Computed values

Q: What does r2SCAN+rVV10 give for a surface Zn atom (bonded to 3 O, and to Cl of the adsorbate; level with the adsorbate-free surface's top heavy atom; one of 3 alike) beside the adsorbed product of the step SiCl3* → SiCl2* + Cl* (earlier: Si2Cl6 dissociates at its bond to SiCl3; SiCl3 = trichlorosilyl) on clean (101̄0) surface of wurtzite ZnO (adsorbed at an areal density of 0.75/nm²) (remark: the product may have lower forms)?
A: The shortest bond length Zn-O is 1.87 Å, the longest bond length Zn-O is 2.06 Å and the bond length Zn-Cl (to the adsorbate) is 2.36 Å.